| formula | symmetry | functional | remark | result |
|---|---|---|---|---|
| MgLaCuGa | F-43m | rVV10 | - | heat of formation -0.3 eV/atom |
| In$_4$PdNi$_3$ | Im$\bar{3}$m, no. 229 | DFT-r2SCAN | doubtful | mean density of states in a window of roughly ±0.2 eV centred on E$_F$ 0.390 states/eV per atom |
| CaGeTe$_2$ | R$\bar{3}$m, no. 166 | DFT-PBEsol | - | low-frequency dielectric constant 41 |
| Sn$_3$CeO$_8$ | Pm$\bar{3}$m, no. 221 | DFT-r2SCAN | - | volume 12 Å³ per atom |
| BaSrS2O8 | R-3 | DFT-r2SCAN | - | electron effective mass 0.48 m_0 |
| Rh$_2$RuTi$_3$ | P4/mmm, no. 123 | DFT-r2SCAN | - | volume 15 Å³ per atom |
| HfVCN | P4/nmm, no. 129 | DFT-HSE06 | - | mean density of states in a window of roughly ±0.2 eV centred on E$_F$ 0.288 states/eV per atom |
| Fe$_7$MnN$_2$ | I4/mmm, no. 139 | DFT (LDA) | not the ground state; doubtful: it includes the strain energy of another functional's geometry | heat of formation -0.2 eV/atom |